Simulation summary

We ran ωB97M-V//ωB97X-D3(BJ) on the gas-phase dissociation InClI⁺ → InI⁺ + Cl (remark: not checked against measurements) and found that its dissociation energy at 0 K is 3.09 eV.
When the gas-phase reaction TaH5 + NH3 → TaH4(NH2) + H2 is calculated with PBE0-D3(BJ) (remark: not checked against measurements), the reaction enthalpy at 298 K is -141.4 kJ/mol and the reaction entropy at 298 K and 1 bar is -25 J/(mol K).
When HCOOH adsorbed on Mo(110) precovered with 2.3 (Cp) per nm² (1.75 nm² cell) is calculated with rev-vdW-DF2, the net Bader charge on the adsorbate is -0.95 e, the work function change on adsorption is 0.10 eV and the highest harmonic wavenumber of the adsorbate is 3553 cm-1.
We ran LDA on layered hexagonal phase of GaN with a scandium cation fraction of 50%, constrained to stay flat (in-plane lattice fixed to that of wurtzite (0001) at -1% biaxial strain, one Ga24Sc24N48 special quasirandom structure) (remark: not checked against measurements) and found that its lattice constant a is 3.325 Å and its lattice constant c is 4.670 Å.
When the reaction CH3N(CH)NH2* → CH3NCH* + NH2* on Co(0001) is calculated with harmonic transition-state theory on r²SCAN+rVV10//rev-vdW-DF2 (remark: the same calculation in rev-vdW-DF2 missed its lab check on barriers), the log10 of the forward rate constant in s⁻¹ (200 °C) is 7.4, the log10 of the forward rate constant in s⁻¹ (300 °C) is 8.4, the log10 of the forward rate constant in s⁻¹ (400 °C) is 9.2 and the log10 of the backward rate constant in s⁻¹ (300 °C, per site at unit coverages) is -7.5.
We ran rev-vdW-DF2 on surface-bound Mo(NH2)Cl5 on (001)-oriented, Mo/N-terminated beta-phase Mo2N and found that its net Bader charge on the adsorbate is -1.40 e, its work function change on adsorption (one adsorbate per 1.08 nm²) is 1.57 eV and its highest harmonic wavenumber of the adsorbate is 3384 cm-1.
We ran a collision-limit estimate on ωB97M-V//PBE0-D3(BJ) on the gas-phase reaction AgCl → Ag + Cl (remark: not checked against measurements) and found that its log10 of an upper bound on the high-pressure rate constant in s⁻¹ (200 °C) is -21.4, its log10 of an upper bound on the high-pressure rate constant in s⁻¹ (300 °C) is -15.1 and its log10 of an upper bound on the high-pressure rate constant in s⁻¹ (400 °C) is -10.7.
We ran PBE0-D3(BJ)//ωB97X-D3(BJ) on the gas-phase dissociative ionization e⁻ + SiCl(OSiH3) → SiCl + SiH3O⁺ (rearranged) + 2 e⁻ (remark: not checked against measurements) and found that its thermochemical threshold energy at 0 K is 11.54 eV.
We ran HSE06 on H_i in a-In-Zn-O (In:Zn = 2:1) (averaged over 4 sites with the hydroxyl O coordinated by 1 In and 2 Zn, E_F at the CBM, referenced to ½H2) (remark: a learned potential made the glass; not checked against measurements) and found that its formation energy (charge +1) is -1.29 eV.
We ran r²SCAN+rVV10 on a short-circuited TiC(111)/GaN(0001)/TiC(111) capacitor with a wurtzite film and Ti-terminated electrodes (8 cation layers, rock-salt TiC strained to match the film, abrupt interfaces, single domain, layers numbered along the polarization direction) (remark: not checked against measurements) and found that its out-of-plane polar cation-anion offset in cation plane 1 is 0.64 Å, its out-of-plane polar cation-anion offset in cation plane 2 is 0.65 Å, its out-of-plane polar cation-anion offset in cation plane 3 is 0.65 Å, its out-of-plane polar cation-anion offset in cation plane 4 is 0.65 Å, its out-of-plane polar cation-anion offset in cation plane 5 is 0.65 Å and its out-of-plane polar cation-anion offset in cation plane 6 is 0.65 Å.
We ran transition-state theory on rev-vdW-DF2//r²SCAN+rVV10 on tetrakis(ethylmethylamido)hafnium adsorbed on Cu2O(100) with a bridging OH density of 5.6 nm⁻², as a model of the native oxide on Cu (A = 1.43 nm², P = 10 Pa) (remark: not checked against measurements) and found that its log10 of the equilibrium fractional coverage by the intact molecule, ignoring reactions (250 °C) is -7.6.
When the reaction O-H* + MoOF4 → O-MoOF3* + HF on hydroxylated m-ZrO2(-111), bridging OH coverage 4.5 nm⁻² (1.33 nm² supercell) is calculated with ωB97M-V//r²SCAN+rVV10 (remark: not checked against measurements), the reaction energy (from the separated reactants to the adsorbed products) is -3.22 eV.
We ran ωB97X-D3(BJ) on gaseous GaMe2(SiH3)⁺ (doublet, cation of: dimethyl(silyl)gallium) and found that its Hirshfeld charge on the Ga atom is 0.63 e, its Hirshfeld charge on each methyl ligand is 0.02 e, its Hirshfeld charge on the silyl ligand is 0.33 e, its Hirshfeld spin population on the Ga atom is 0.24, its Hirshfeld spin population on each methyl ligand is 0.08 and its Hirshfeld spin population on the silyl ligand is 0.60.
When the etch step (*N)2(*NH)Si(NH2) + FNO(g) → (*N)2(*NH)SiF + NH2(NO)(g) (FNO replacing NH2) on β-Si3N4(0001) passivated by 6.0 NH2 and 6.0 NH per nm² (1.50 nm² surface cell) is calculated with transition-state theory on HSE06-D3(BJ)//r²SCAN+rVV10 with a ωB97M-V cluster correction (remark: r2SCAN+rVV10 missed its lab check on barriers; a lower path may exist), the log10 of the rate of crossing the barrier in s⁻¹ (from the gas at 1 Torr, per free site, 25 °C) is -9.7, the log10 of the rate of crossing the barrier in s⁻¹ (from the gas at 1 Torr, per free site, 250 °C) is -5.4 and the log10 of the rate of crossing the barrier in s⁻¹ (from the gas at 1 Torr, per free site, 600 °C) is -2.9.
We ran r²SCAN+rVV10//rev-vdW-DF2 on CH3CH* + O* → CH3C* + OH* on Ru(10-11) (remark: not checked against measurements) and found that its reaction energy (each species adsorbed separately) is -0.42 eV.
When a single Mo adatom on the Cu(111) surface whose outermost layer is one-quarter Ni is calculated with transition-state theory on r²SCAN+rVV10 (remark: not checked against measurements; the added element's arrangement is assumed), the rate per path of hopping in the easiest direction (25 °C) is 470000 s⁻¹, the rate per path of hopping in the easiest direction (100 °C) is 9.1e+06 s⁻¹, the rate per path of hopping in the easiest direction (250 °C) is 2.7e+08 s⁻¹ and the rate per path of hopping in the easiest direction (400 °C) is 1.8e+09 s⁻¹.
When a surface Ni atom (bonded to 6 Al and 4 Ni, and to C of the adsorbate; level with the adsorbate-free surface's top heavy atom) beside reacted Cr(CO)6 (split into C5CrO5 (on Al and Ni) and CO (on Ni)) on bare NiAl(110) (coverage 1.08 per nm²) is calculated with r²SCAN on r²SCAN+rVV10 geometries (remark: other products may be lower), the Bader charge of Ni (ground state) is -1.31 e and the Bader charge of Ni (with the core hole, counting its charge) is -0.63 e.
We ran HSE06 on a Ti interstitial defect in monoclinic HfO2 (P2_1/c, #14) (charge +3, spin 1/2, about C1 symmetry, nucleus: Hf with 7 O at 2.02 to 2.28 Å, 3.44 Å from the atom with the most spin) (remark: hardly checked against measurements for such a metal; the isotropic part lacks core polarization) and found that its principal ¹⁷⁷Hf hyperfine value (smallest in size) is 5.68 MHz, its principal ¹⁷⁷Hf hyperfine value (middle in size) is 5.80 MHz and its principal ¹⁷⁷Hf hyperfine value (largest in size) is 6.71 MHz.
We ran rev-vdW-DF2//r²SCAN+rVV10 on an inhibitor layer of pyridine (bound by pyridine → pyridine*) on amorphous Ta2O5 with 4.7 OH/nm² (1.27 nm² supercell) (remark: r2SCAN+rVV10 missed its lab check on layers' densities and losses; one patch of a glass that a learned potential made; the slab has a lower form) and found that its reaction energy per added molecule (from 0 to 0.8 per nm²) is -1.39 eV.
When the reaction Rh(CO)* → Rh* + CO* on Rh(111) precovered with 9.9 AlCl per nm² (surface cell area 1.01 nm²) is calculated with rev-vdW-DF2 (remark: this method missed its lab check on clean surfaces' barriers; the surface itself rearranges; the layer rearranges into a higher form than its reference, and a lower one may exist), the activation barrier from the adsorbed reactant is 1.22 eV.
We ran B3LYP-D4/C-PCM on the first transition structure for scission of the In-N bond of In(OH)F(H2O)-NHIn(OH)2(H2O), a molecular model of InN, by the F⁻ ion in water (3 further explicit waters, etchant at 1 mol/L, a path on which the metal first binds the new group; at this point: In-F forms) and found that its In-N distance (bond to the leaving group) is 2.194 Å, its magnitude of the imaginary frequency is 110 cm-1, its In-F distance (forming bond) is 2.747 Å and its angle between the forming bond and the bond to the leaving group is 144 degrees.
When bis(ethylcyclopentadienyl)ruthenium adsorbed on a full inhibitor layer of butylphosphonic acid (bound by BuPO3H2 + OH* → PC4H10O3* + H2O; 0.7 per nm²) on methylated amorphous SiO2 (a model of SiOCH), with 2.8 Si-CH3 and 1.4 OH per nm² (1.45 nm² cell) is calculated with r²SCAN+rVV10 (remark: not checked against measurements; one patch of a glass that a learned potential made; the slab may have a lower form), the molecular adsorption energy (negative if bound) is -0.90 eV.
We ran PBEsol on an O vacancy in a stack of orthorhombic Hf0.5Zr0.5O2 between TiN(111) electrodes (d = 1.4 Å from the electrode's outermost plane, interface 2, 2 Hf + 3 Ti coordination, 6.3×10¹³ cm^-2) (remark: one site in one model; not checked against measurements) and found that its formation energy at the electrode's Fermi level (against O2 molecules) is 5.22 eV, its scavenging energy to move this site's O into the electrode (negative if favourable) (between the electrode's inner atoms) is 6.32 eV, its scavenging energy to move this site's O into the electrode (negative if favourable) (in a vacancy of N that the electrode already has) is 0.68 eV and its energy to move this site's O to the nearer interface (negative if favourable) is -0.22 eV.
We ran r²SCAN+rVV10 on rutile TiO2 with 1 Al for Ti and 1 Ta for Ti in 8 formula units (lowest arrangement found, (101) film clamped to the lattice of SnO2, space group P1, the ideal rutile cell's axes) (remark: not checked against measurements; for one orientation of the dopants; undoped rutile TiO2 comes out much too soft; includes local shifts around the defects) and found that its mean polar displacement of Ti along a is 0.031 Å, its mean polar displacement of Ti along b is 0.013 Å and its mean polar displacement of Ti along c is 0.013 Å.
We ran r2SCAN on a Ga atom (bonded to 4 O; to 5 O without the defect; 2.81 Å from the defect) at interstitial H (charge -1; as H on metal; nearest metals Ga at 1.5 Å, Zn at 2.7 Å, Ga at 2.8 Å, Ga at 3.0 Å and In at 3.0 Å) in InGaZnO4 (amorphous, low density, 5.24 g/cm³) (remark: not checked against measurements; a learned potential made the glass; usually not the lowest form at this charge; without the cell's charged background, about 0.2 eV higher per unit of positive charge; with the core hole its sign may differ) and found that its initial-state Ga 1s binding-energy shift (relative to its element's mean in the defect-free film) is -0.26 eV and its initial-state Ga 1s binding-energy shift (relative to the same atom without the defect) is 0.31 eV.
We ran HSE06-D3(BJ)//r²SCAN+rVV10 on the reaction OH* + aniline → NHPh* + H2O on hydroxylated hexagonal La2O3(0001), with 10.0 OH per nm² (1.20 nm² cell) (remark: not checked against measurements; the slab has a lower form; the surface has many forms, and lower ones may exist) and found that its reaction energy (from the separated reactants to the adsorbed products) is -0.95 eV, its reaction energy (from the separated reactants to the separated products) is 0.39 eV and its desorption energy of the gaseous product is 1.35 eV.
When As on Al's site in wurtzite AlN (P63mc) (charge -3, spin 1/2, about C1 symmetry, nucleus: N with 4 Al at 1.86 to 1.94 Å, 3.17 Å from the atom with the most spin) is calculated with DD-PBE0 on HSE06 geometries (remark: this charge is never the stable one), the isotropic ¹⁴N hyperfine coupling a is 19.4 MHz, the axial ¹⁴N hyperfine coupling b (A∥ = a + 2b) is 1.89 MHz, the quadrupole coupling eQVzz/h of ¹⁴N is -0.19 MHz and the net spin on the atom (in its Voronoi cell) is 0.049 electrons.
We ran LAK on r²SCAN geometries on a Zn atom (bonded to 4 O; 3.18 Å from the defect) at interstitial H (charge -1; as a hydroxyl; nearest metals Zn at 2.2 Å, Zn at 2.4 Å, Zn at 2.4 Å, Zn at 2.4 Å and Zn at 2.4 Å) in amorphous In-Zn mixed oxide with a molar In-to-Zn ratio of 1:3 (remark: such values missed their lab check; a learned potential made the glass; it may ionize in a larger cell; metals trap two of the electrons, and in HSE06 such forms are almost never as stable as charge +1) and found that its quadrupole coupling C_Q of ⁶⁷Zn is 11.1 MHz.
We ran CCSD(T)//ωB97X-D3(BJ) on gaseous TeOBr (name: bromooxotellurium) (remark: not checked against measurements; a ground state's spin is unsure) and found that its adiabatic electron affinity is 2.31 eV and its anion vertical detachment energy is 2.36 eV.
We ran ωB97M-V//ωB97X-D3(BJ) on the gas-phase dissociative ionization e⁻ + NiPr2 → NiPr⁺ (rearranged) + iPr + 2 e⁻ (parent molecule: diisopropylaminyl radical) (remark: not checked against measurements) and found that its thermochemical threshold energy at 0 K is 9.46 eV.
When the reaction SiH3SiHSiH3* → SiH3SiH* + SiH3* on Si-terminated NbSi2(10-12) is calculated with RPBE//rev-vdW-DF2, the activation barrier from the adsorbed reactant is 0.22 eV.
When the etch step (*Si)SiF3 + HF(g) → *SiH + SiF4(g) (HF breaking the last Si-Si back bond; once the site has reacted with 2 F2) on Si0.5Ge0.5(100)-(2×1) with one F per dimer atom (one Si at the site starts with bonds of 1.56, 1.59 and 1.60 Å to F and 2.34 Å to another Si, simulation cell of 1.22 nm²) is calculated with r²SCAN+rVV10 (remark: not checked against measurements; one random arrangement of the alloy), the adsorption energy before reaction (negative if bound) is -0.54 eV and the reaction energy (from the separated reactants to the separated products) is -1.34 eV.